InSbSe3 (space group C2/m) was studied in hybrid DFT (HSE06), where its theoretical band gap Eg equals 0.0 eV. Experimentally, InSbSe3 (α, orthorhombic) has a band gap of 1.1 eV.
Within PET-OMat-S (machine-learned potential), the hexagonal TaC(10-10) surface (space group P6_3mc, hexagonal) (5.9-Å-thick slab) is found to have a specific surface energy of 1.8 J/m2. Experimentally, TaC (phase not stated) has a mean surface energy of 1.29 J/m² (1373 K).
monoclinic YInSi2O7 (space group C2, monoclinic) was studied in MACE-MPA-0 (machine-learned potential), where its Voigt–Reuss–Hill shear modulus equals 58.54 GPa, its E_VRH equals 153.6 GPa, its highest Gamma-point phonon wavenumber of the calculated cell equals 1027 1/cm, its In2Si2O7–Y2Si2O7 mixing energy (C2/m endmembers as reference) equals 8.688 meV/atom, its νH equals 0.312 and its vL (polycrystal) equals 7.019 km s⁻¹.
Within DFT (LDA), MgCd (space group Pmma) is found to have an electronic density of states near the Fermi level (within about 0.2 eV) of 0.336 states/eV per atom.
the fct CoPt(110) surface (11.4-Å-thick slab) was studied in DFT (PBEsol), where its WF equals 5.2 eV.
The (100) surface of BaTeS2 (space group P-421m) (14.4 Å film) was studied in HSE06@PBE, where its VBM depth below vacuum equals 5.8 eV.
Neutral v_{Be} (site 2 of 2) in tetragonal Be3ZnO4 (space group I-42m, tetragonal) (biaxially strained by +0.5% in the (001) plane, cell of 40 atoms) was studied in PW91, where its theoretical maximum bandgap in the neighbourhood of the Fermi energy equals 4.405 eV and its theoretical energy gap between occupied and unoccupied states equals 0.000 eV.
Within SevenNet-l3i5 (machine-learned potential), the tetragonal Ni2HgSi(110) surface (space group P4/mmm, tetragonal) (12.1-Å-thick slab) is found to have a specific surface energy of 0.5 J/m2.
A (001) film of CoPtNi (about 13 Å thick ({0001} on the underlying hexagonal axes)) was studied in PW91, where its electronic density of states near the Fermi level (within about 0.2 eV) equals 1.243 states/eV per atom, its spin polarisation of the electronic states near the Fermi level equals -67.53 % and its maximum local spin moment equals 1.927 Bohr magnetons.
the MnP-type PdGe(010) surface (space group Pnma, orthorhombic) (3.6-Å-thick slab) was studied in revPBE, where its electronic density of states near the Fermi level (within about 0.4 eV) equals 0.558 states/eV per atom.
I_{Se} in B1 PbSe (doped with 6.25% iodine) was studied in rev-vdW-DF2, where its cell parameter a equals 6.207 angstrom, its average distance from the impurity site to the 6 nearest atoms equals 3.279 angstrom and its relative change in mean atomic volume equals 1.839 %.
Within DFT (PBEsol), Y substituting for Nb (site 3 of 3) in NbSiC2 (space group P3m1) (1 in 9) is found to have a cell parameter a of 3.225 angstrom, a lattice constant c of 16.48 angstrom, an average distance from the impurity site to the 4 nearest atoms of 2.307 angstrom and a relative change in mean atomic volume of 1.956 %.
A neutral Bi-on-Te antisite (6-fold site) in Bi4S3Te3 (space group P-1) (30-atom cell) was studied in r2SCAN+D3(BJ)-ATM (remark: doubtful), where its total spin magnetic moment of the cell equals 0.167 Bohr magnetons and its maximum local spin moment equals 0.036 Bohr magnetons.
thorite (ThSiO4) was studied in DFT (r2SCAN), where its K0 equals 177 GPa.
Within vdW-DF-C09, the (0001) surface of beta-Si3N4 (space group P63/m) (7.3 Å film) is found to have a theoretical direct gap Eg,dir of 1.827 eV. In the lab, bulk Si3N4 (c (cubic), Fd-3m) shows a band gap of 4.8 eV.
A neutral Si vacancy (site 5 of 5) in GeSi5N8 (space group Pm) (28-atom cell) was studied in DFT (PBE), where its total spin magnetic moment of the cell equals 1.989 Bohr magnetons and its maximum local spin moment equals 0.346 Bohr magnetons.
Within rev-vdW-DF2, rhombohedral YbGePI (space group R3m, rhombohedral) is found to have a cell parameter a of 3.986 angstrom, a lattice constant c of 23.21 angstrom, a ρ_calc of 6.296 g/cm3, an average nearest-neighbor distance ⟨dNN⟩ of 2.782 angstrom and a mean interlayer spacing ⟨d⟩ of 7.736 angstrom.
Within DFT (PBE), neutral v_{Nb} in cubic ordered Ta0.25Nb0.75C (space group Pm-3m, cubic) (32 atoms per supercell, pure elements as reference) (remark: doubtful: it includes the strain energy of another functional's geometry) is found to have a defect formation energy of 4.4 eV.
Within SevenNet-l3i5 (machine-learned potential), Sb_{Sn} in zinc blende Sn0.5Ge0.5 (site fraction 1/16) is found to have an energy of substitution of 0.5 eV.
Within MS2, the (010) surface of NaNO2 (space group Imm2) (8.1 Å film) is found to have a CBM depth below vacuum of 4.3 eV.
Neutral Mo_{Re} (site 2 of 2) in tetragonal Re3MoO12 (space group P4/mmm, tetragonal) (32 atoms per supercell, pure elements as reference) was studied in DFT (PBEsol) (remark: doubtful), where its defect formation energy equals -1.5 eV.
Within PBE0@PBE, a sheet of trigonal HfSSe (space group P3m1, trigonal) (layer count 2) is found to have a CBM depth below vacuum of 4.4 eV.
the cubic HfOS(001) surface (space group P2_13, cubic) (8.4-Å-thick slab) was studied in DFT (PBEsol), where its specific surface energy equals 1.6 J/m2.
Within DFT (PBEsol), As_{Se} in trigonal ordered Zr0.5Hf0.5S1.5Se0.5 (space group P3m1, trigonal) (site fraction 1/4) (remark: doubtful: it includes the strain energy of another functional's geometry) is found to have an energy of substitution of 2.0 eV.
Neutral Tl_{Pd} (12-fold site) in tetragonal Pd5TlAs (space group P4/mmm, tetragonal) (28 atoms/cell) was studied in DFT (PBEsol), where its electronic density of states near the Fermi level (within about 0.4 eV) equals 0.299 states/eV per atom.
Neutral v_{Ti} (site 1 of 3) in orthorhombic TaTi3Si4 (space group Pmmm, orthorhombic) (32 atoms/cell) was studied in DFT (PBEsol), where its electronic density of states near the Fermi level (within about 0.4 eV) equals 0.606 states/eV per atom.
Within DFT (PBE), the hexagonal TaN(10-10) surface (space group P-62m, hexagonal) (12.0-Å-thick slab) is found to have an electronic density of states near the Fermi level (within about 0.2 eV) of 0.337 states/eV per atom.
The (010) surface of Ta2O5 (space group Pmmn) (6.5 Å film) was studied in SevenNet-l3i5 (machine-learned potential), where its specific surface energy equals 0.7 J/m2.
the zinc blende InSb(110) surface (9.4-Å-thick slab) was studied in DFT (r2SCAN), where its average nearest-neighbor distance ⟨dNN⟩ equals 2.826 angstrom, its geometric slab thickness excluding atomic radii equals 7.579 angstrom and its min. internuclear distance equals 2.813 angstrom.
In_{Cd} in tetragonal ordered Mg0.5Cd0.5SnP2 (space group I-4, tetragonal) (site fraction 1/4) was studied in PET-OMat-S (machine-learned potential), where its energy of substitution equals 0.0 eV.
MoSn3S8 (space group R-3m) was studied in DFT (PBE), where its electronic density of states near the Fermi level (within about 0.4 eV) equals 0.478 states/eV per atom.
Within DFT (PBEsol), the trigonal ordered AlP0.5Sb0.5(11-20) surface (space group P3m1, trigonal) (8.2-Å-thick slab) is found to have a VBM depth below vacuum of 5.1 eV.